Simulation summary

Formula  Symmetry  System  Functional  Remark  Result
ZrInSn2  P4/mmm  119Sn Mössbauer spectrum  r2SCAN  -  Sn Mössbauer shift δ (w.r.t. CaSnO3 or SnO2) 2.17 mm/s; quadrupole splitting ΔEQ of Sn -0.84 mm/s; EFG Vzz (Sn) 10.2 ×10²¹ V/m²; EFG asymmetry (Sn) 0.00
Cs3Sr2I2Cl5  I4/mmm  -  r2SCAN+rVV10  -  energy separation between the two highest valence bands 0.00 eV
NiPd2Se6  C2/m  -  r2SCAN+rVV10  metallic, and in good metals electrons carry most of the heat  bulk modulus divided by modulus of rigidity 3.34; longitudinal speed of sound 3.02 km s⁻¹; shear-wave speed cs 1.40 km s⁻¹; average sound velocity 1.57 km s⁻¹; characteristic Debye temperature Θ 170 K; minimum lattice contribution to the thermal conductivity 0.43 W/m-K
La3InCrS7  P1  -  HSE06  -  calculated Eg (direct) 2.21 eV
La4CoCu  P21/m  -  r2SCAN  -  volume 28.7 Å^3/atom
Cs2(AsF6)F2  C2/m  -  HSE06  -  maximum absolute local magnetic moment on F (atomic-sphere integration) 0.48 Bohr magnetons
ScPt3Si2  C2/m  -  r2SCAN  -  DOS at the Fermi level (SOC included) 0.40 per eV per atom; cohesive energy with SOC 5.78 eV atom⁻¹
Au2ZnAl  Cm  -  r2SCAN  -  average QTAIM atomic volume of Au 22.5 Å³; average QTAIM atomic volume of Zn 11.9 Å³; average QTAIM atomic volume of Al 7.3 Å³
VCo4Ni2  P1  -  r2SCAN  -  magnetization M 0.84 μB per atom
Cs2Rb2ZnP2  R-3m  -  r2SCAN+rVV10  -  formation energy from the elements -0.51 eV atom⁻¹
Rh2AuSi  P4/mmm  -  r2SCAN  -  DOS at the Fermi level (SOC included) 0.51 per eV per atom
SrMnIrP2  I-4m2  -  r2SCAN  -  volume 18.6 Å^3/atom
Ca2Ir5B4  Fmmm  -  r2SCAN  -  unscreened plasma frequency 3.41 eV; rms band velocity at the Fermi level 4.08 ×10⁵ m/s; product of resistivity and mean free path 20.3 ×10⁻¹⁶ Ω m²; lowest Drude plasma frequency 2.92 eV; largest principal plasma frequency 3.87 eV; product of resistivity and electron mean free path along the most favourable axis 17.5 ×10⁻¹⁶ Ω m²
SrGa2I8  C2/m  -  r2SCAN+rVV10  -  average QTAIM charge of Sr 1.55 e; average QTAIM charge of Ga 1.05 e; average QTAIM charge of I -0.46 e
MoRu5  Cm  -  r2SCAN  -  unscreened plasma frequency 6.46 eV; rms band velocity at the Fermi level 5.22 ×10⁵ m/s; product of resistivity and mean free path 6.56 ×10⁻¹⁶ Ω m²; lowest Drude plasma frequency 5.39 eV; largest principal plasma frequency 6.93 eV; product of resistivity and electron mean free path along the most favourable axis 5.48 ×10⁻¹⁶ Ω m²
NaLuPdO3  C2/m  -  r2SCAN shifted to the HSE06 gap  -  principal refractive index at 589 nm (axis inclined 7° to c) 2.14; refractive index at 589 nm nearly normal to the bc plane 2.32; RI at 589 nm (along b) 2.71
ZrFe4Ge6  I-42m  -  r2SCAN  -  maximum sphere-projected spin moment 1.05 Bohr magnetons; average spin splitting in the highest 1 eV of occupied states 0.073 eV; splitting between spin-up and spin-down bands averaged over the bottom 1 eV of empty states 0.12 eV; maximum current spin polarization 44 %; stabilization energy of the best altermagnetic state over the best competing magnetic state 12 meV per magnetic atom
Tc2Ru5Ir  Amm2  -  r2SCAN  -  D(EF) 0.68 per eV per atom
V8W3Al  R3m  -  r2SCAN  -  DOS at the Fermi level (SOC included) 0.91 per eV per atom; cohesive energy with SOC 5.32 eV atom⁻¹
CrMnIrSi  F-43m  -  r2SCAN+SOC  -  Cr orbital moment for magnetization along the a axis 0.047 Bohr magnetons; Mn orbital moment for magnetization along the a axis 0.039 Bohr magnetons
MnNi14Cu  P4/mmm  -  r2SCAN  -  ρλ along the worst axis 9.28 ×10⁻¹⁶ Ω m²; degree of spin polarization of the current 71 %
Li2SrZnF6  R3  -  r2SCAN  -  effective mass of electrons 0.62 m_0
LaNiRhSi2  I-4m2  -  r2SCAN  -  interband ε2 averaged over 800–2500 nm 28
Ag3Pd3GaO8  C2/m  -  HSE06  -  calculated energy band gap 1.15 eV
Zn14GaAl  P4/mmm  -  r2SCAN  -  formation energy from the elements 0.04 eV atom⁻¹
Pt8Al21  I41/a  -  r2SCAN  -  stiffness matrix element C16 1.9 GPa
tin tungstate  Cmmm  -  r2SCAN  -  distance between the nearest tin and oxygen atoms 1.99 Å; distance between the nearest tungsten and oxygen atoms 1.99 Å
RbPSe2S  Immm  -  r2SCAN+rVV10  -  density of states effective mass for electrons 2.1 m_0; effective density of states at the conduction band edge at 300 K 7.7e+19 per cm³; energy offset of the second conduction band from the first 0.28 eV; mh* 0.87 m_0; hole density-of-states effective mass 2.9 m_0; 300 K effective density of valence-band states NV 1.2e+20 per cm³
NaNiCo3O8  C2/m  -  r2SCAN+U shifted to the HSE06 gap  -  refractive index along c* at a wavelength of 589 nm 2.20; RI at 589 nm (along b) 2.95; na(589 nm) 2.98
KNaS3  Cmc21  -  r2SCAN+rVV10  -  a-axis hole effective mass 3.3 m_0; effective hole mass along the crystallographic c axis 3.4 m_0; hole effective mass along the b axis 18 m_0
Ca9Sn3N2  P-3m1  -  r2SCAN  -  volume 25.7 Å^3/atom
Rb2Mn2InCl7  I4/mmm  -  r2SCAN+U+rVV10  -  volume 27.1 Å^3/atom